DFT results

| Formula | Space group | Case | Method | Remark | Result |
|---|---|---|---|---|---|
| Hg2Cd2MgTe5 | R3m | ε_biax = +1% in the (0001) plane | DFT-PBEsol | - | energy relative to the unstrained cell 1.517 meV/atom; mean in-plane stress, positive in tension 0.705 GPa |
| LuTaS4 | C2/c | +1.5% uniaxial strain along [001], other dimensions held | DFT-r2SCAN | - | energy relative to the unstrained cell 2.460 meV/atom; uniaxial stress, positive in tension 2.488 GPa |
| Ge5Si | I-4m2 | +0.8% biaxial strain in the (001) plane | SOGGA | - | energy relative to the unstrained cell 1.060 meV/atom; mean in-plane stress, positive in tension 1.062 GPa |
| cadmium selenide (CdSe) | P4_2/mnm | +3.6% [110]/[001] shear strain | DFT-PBEsol | - | energy relative to the unstrained cell 1.345 meV/atom; shear stress 0.405 GPa |
| Mg2OS | Pmmn | ε_biax = +1.6% in the (001) plane | DFT-PBEsol | - | energy relative to the unstrained cell 3.905 meV/atom; mean in-plane stress, positive in tension 3.037 GPa |
| BiAlZn2O6 | R3 | -3% biaxial (11-20) strain at constant perpendicular cell length | DFT-r2SCAN | - | energy relative to the unstrained cell 24.31 meV/atom; mean in-plane stress, positive in tension -12.86 GPa |
| ordered Sn0.25Si0.75 | P3m1 | ε_biax = -0.75% in the (0001) plane | GFN1-xTB (tight binding) | - | energy relative to the unstrained cell 1.203 meV/atom; mean in-plane stress, positive in tension -1.107 GPa |
| Al3AsSb2 | I-4m2 | ε_biax = -2.4% in the (001) plane | DFT-PBEsol | - | energy relative to the unstrained cell 9.038 meV/atom; mean in-plane stress, positive in tension -2.291 GPa |
| ordered Sn0.5Ge0.5O | P4mm | ε_biax = -3% in the (001) plane | r2SCAN+rVV10 | - | energy relative to the unstrained cell 20.89 meV/atom; mean in-plane stress, positive in tension -7.694 GPa |
| Ga2In4As3Sb3 | P3m1 | under uniaxial strain of -1% in the [1-100] direction | DFT-PBEsol | - | energy relative to the unstrained cell 0.603 meV/atom; uniaxial stress, positive in tension -0.650 GPa |
| cesium lead bromide (CsPbBr3) | I4/mcm | ε_biax = -0.8% in the (110) plane | MACE-MPA-0 (machine-learned potential) | - | energy relative to the unstrained cell 0.716 meV/atom; mean in-plane stress, positive in tension -0.342 GPa |
| AuCs2Cl | Cmcm | +2.4% biaxial (001) strain at constant perpendicular cell length | BEEF-vdW | doubtful: it relaxed to a cell whose proportions differ from the given one's by over 8% | energy relative to the unstrained cell 2.383 meV/atom; mean in-plane stress, positive in tension 0.373 GPa |
| ZB indium phosphide | - | under uniaxial strain of +2.4% in the [110] direction | OFR2 | - | energy relative to the unstrained cell 3.743 meV/atom; uniaxial stress, positive in tension 2.000 GPa |
| c-boron nitride | - | +2.4% biaxial (110) strain at constant perpendicular cell length | DFT-PBEsol | - | energy relative to the unstrained cell 20.73 meV/atom; mean in-plane stress, positive in tension 22.66 GPa |
| tetradymite (Bi2Te2S) | R-3m | -1% uniaxial strain along [11-20] | rVV10 | - | energy relative to the unstrained cell 0.564 meV/atom; uniaxial stress, positive in tension -0.549 GPa |
| Mo6B3C | Amm2 | ε_biax = -1% in the (001) plane | SevenNet-0 (machine-learned potential) | - | energy relative to the unstrained cell 2.663 meV/atom; mean in-plane stress, positive in tension -3.756 GPa |
| AlInSc2N4 | R-3m | under uniaxial strain of -1% in the [0001] direction | DFT-r2SCAN | - | energy relative to the unstrained cell 1.512 meV/atom; uniaxial stress, positive in tension -4.111 GPa |
| GaSc2N3 | P-3m1 | ε_biax = +0.5% in the (0001) plane | DFT-r2SCAN | - | energy relative to the unstrained cell 0.778 meV/atom; mean in-plane stress, positive in tension 2.557 GPa |
| MoNb2O8 | P1 | ε_biax = +2.4% in the (001) plane | SevenNet-l3i5 (machine-learned potential) | - | energy relative to the unstrained cell 8.363 meV/atom; mean in-plane stress, positive in tension 3.513 GPa |
| Zn3S2Te | I-4m2 | under uniaxial strain of -1.5% in the [001] direction | DFT-r2SCAN | - | energy relative to the unstrained cell 0.801 meV/atom; uniaxial stress, positive in tension -0.672 GPa |
| zinc-blende aluminum antimonide | - | -3.6% biaxial (001) strain at constant perpendicular cell length | rSCAN | - | energy relative to the unstrained cell 32.92 meV/atom; mean in-plane stress, positive in tension -5.333 GPa |
| aluminum nitride (AlN) | Fm-3m | ε_biax = -0.5% in the (001) plane | vdW-DF3-opt1 | - | energy relative to the unstrained cell 0.678 meV/atom; mean in-plane stress, positive in tension -2.543 GPa |
| ZnTe | F-43m | +6.75% shear strain between [001] and [110] | DFT-PBEsol | - | energy relative to the unstrained cell 12.81 meV/atom; shear stress 2.179 GPa |
| InNi3 | P6_3/mmc | ε_biax = +1.5% in the (11-20) plane | PET-OMat-S (machine-learned potential) | - | energy relative to the unstrained cell 4.359 meV/atom; mean in-plane stress, positive in tension 3.527 GPa |